Q: What does r2SCAN+rVV10 with independent particles and HSE06's gap give for tetragonal InNaTe2 (I4/mcm, tetragonal)?
A: The ε∞ (IPA) is 8.20, the polarization anisotropy of the absorption onset is 0.19 eV, the photovoltaic efficiency limit for an absorber thickness of 500 nm is 8.9 % and the absorption coefficient at 589 nm is 0.12 per μm.

Q: What does r2SCAN with independent particles and r2SCAN's gap give for rhombohedral AlSiTe3 (R-3, rhombohedral)?
A: The ε∞ (IPA) is 9.85 and the polarization anisotropy of the absorption onset is 0.17 eV.

Task: estimate the r2SCAN with independent particles and G0W0's gap result for tetragonal Al2SrSe4 (I422, tetragonal).
Answer: ε∞ (IPA) 4.73, Vd 23.5, polarization anisotropy of the absorption onset 0.02 eV and absorption coefficient at 230 nm 18.44 per μm

Q: What does r2SCAN+rVV10 with independent particles and G0W0's gap give for NaTaTe2 (P63/mmc)?
A: The ε∞ (IPA) is 13.19 and the polarization anisotropy of the absorption onset is 0.53 eV.

Task: estimate the r2SCAN+rVV10 with independent particles and HSE06's gap result for In2Nb3Br9 (C2/m).
Answer: ε∞ (IPA) 7.57, polarization anisotropy of the absorption onset 0.03 eV, photovoltaic efficiency limit for an absorber thickness of 50 nm 17.1 % and absorption coefficient at 589 nm 0.08 per μm

Q: What does r2SCAN+D4 with independent particles and r2SCAN+D4's gap give for monoclinic antimony sulfobromide (P21/m, monoclinic) (gap: own, wavelength: 589, thickness: 500)?
A: The ε∞ (IPA) is 7.85.

Task: estimate the r2SCAN+D4 with independent particles and r2SCAN+D4's gap result for LuZnCCl (P-3m1).
Answer: ε∞ (IPA) 7.09 and polarization anisotropy of the absorption onset 0.60 eV

Q: What does r2SCAN with independent particles and HSE06's gap give for TiNbSbO6 (Cc)?
A: The ε∞ (IPA) is 5.45, the Vd is 17.4, the polarization anisotropy of the absorption onset is 0.24 eV and the absorption coefficient at 589 nm is 0.00 per μm.

Q: What does r2SCAN with independent particles and HSE06's gap give for tetragonal TaCuLi2S4 (P-42m, tetragonal)?
A: The ε∞ (IPA) is 4.20, the Vd is 15.3, the polarization anisotropy of the absorption onset is 0.38 eV and the absorption coefficient at 589 nm is 0.00 per μm.

Q: What does r2SCAN with independent particles and HSE06's gap give for rhombohedral Ca4AsCl5 (R-3m, rhombohedral)?
A: The ε∞ (IPA) is 3.64, the Vd is 11.7, the polarization anisotropy of the absorption onset is 0.01 eV, the photovoltaic efficiency limit for an absorber thickness of 500 nm is 3.3 % and the absorption coefficient at 589 nm is 0.00 per μm.

Q: What does r2SCAN with independent particles and HSE06's gap give for CdGeO3 ilmenite (R-3)?
A: The ε∞ (IPA) is 3.87, the Vd is 30.9, the polarization anisotropy of the absorption onset is 0.19 eV and the absorption coefficient at 589 nm is 0.00 per μm.

Task: estimate the r2SCAN+rVV10 with independent particles and HSE06's gap result for tetragonal rubidium tetrachloroplatinate (P4/mmm, tetragonal).
Answer: ε∞ (IPA) 2.93, Vd 34.9, polarization anisotropy of the absorption onset 0.42 eV, photovoltaic efficiency limit for an absorber thickness of 500 nm 0.0 % and absorption coefficient at 589 nm 0.00 per μm

Task: estimate the r2SCAN+rVV10 with independent particles and r2SCAN+rVV10's gap result for beta-indium monoselenide.
Answer: ε∞ (IPA) 8.01 and polarization anisotropy of the absorption onset 1.15 eV
Measurements on it find an electronic permittivity of 6.7 (β, in the basal plane, 298 K, Lorentz oscillator reflectance fit).

Task: estimate the an independent-particle absorption spectrum (r2SCAN, shifted to HSE06's gap) result for hexagonal NbKO2 (P-6m2, hexagonal).
Answer: ε∞ (IPA) 7.37, Δn(ω→0) in the IPA 0.863, independent-particle refractive index in the long-wavelength limit 2.72 and theoretical absorption onset offset E_onset − Eg 0.51 eV

Task: estimate the PBE with independent particles and HSE06's gap result for tetragonal LaAgOTe (P4/nmm, tetragonal) (gap: HSE06, wavelength: 589, thickness: 500).
Answer: ε∞ (IPA) 7.84

Task: estimate the r2SCAN with independent particles and HSE06's gap result for tetragonal Sr2H2ICl (P4mm, tetragonal) (gap: HSE06, wavelength: 1064, thickness: 500).
Answer: ε∞ (IPA) 3.59

Q: What does r2SCAN+rVV10 with independent particles and HSE06's gap give for tetragonal indium antimonate (I41md, tetragonal)?
A: The ε∞ (IPA) is 3.89, the polarization anisotropy of the absorption onset is 0.51 eV, the photovoltaic efficiency limit for an absorber thickness of 500 nm is 5.5 % and the absorption coefficient at 589 nm is 0.00 per μm.

Task: estimate the r2SCAN with independent particles and HSE06's gap result for cubic MoSnO4 (P213, cubic).
Answer: ε∞ (IPA) 4.67, Vd 17.8, polarization anisotropy of the absorption onset 0.00 eV and absorption coefficient at 589 nm 0.00 per μm

Q: What does r2SCAN+D4 with independent particles and HSE06's gap give for trigonal lithium monophosphide (P3221, trigonal) (gap: HSE06, wavelength: 589, thickness: 500)?
A: The ε∞ (IPA) is 11.84.

Task: estimate the r2SCAN+rVV10 with independent particles and HSE06's gap result for BaGaGeH (P3m1).
Answer: ε∞ (IPA) 13.91, polarization anisotropy of the absorption onset 0.57 eV, photovoltaic efficiency limit for an absorber thickness of 30 nm 15.2 % and absorption coefficient at 589 nm 23.94 per μm

Task: estimate the r2SCAN+D4 with independent particles and r2SCAN+D4's gap result for rhombohedral GeSb3Te5I (R3m, rhombohedral).
Answer: ε∞ (IPA) 31.11 and polarization anisotropy of the absorption onset 0.03 eV

Task: estimate the r2SCAN with independent particles and HSE06's gap result for cubic cesium tin fluoride (Pm-3m, cubic).
Answer: ε∞ (IPA) 3.46, polarization anisotropy of the absorption onset 0.00 eV, photovoltaic efficiency limit for an absorber thickness of 500 nm 15.5 % and absorption coefficient at 589 nm 0.00 per μm

Q: What does r2SCAN+rVV10 with independent particles and r2SCAN+rVV10's gap give for rhombohedral Ag3Na2RbAs2 (R-3m, rhombohedral)?
A: The ε∞ (IPA) is 11.06 and the polarization anisotropy of the absorption onset is 1.12 eV.

Task: estimate the r2SCAN with independent particles and HSE06's gap result for orthorhombic MoLiSbO6 (Pbcn, orthorhombic).
Answer: ε∞ (IPA) 5.18, Vd 11.4, polarization anisotropy of the absorption onset 0.04 eV, photovoltaic efficiency limit for an absorber thickness of 500 nm 2.8 % and absorption coefficient at 589 nm 0.00 per μm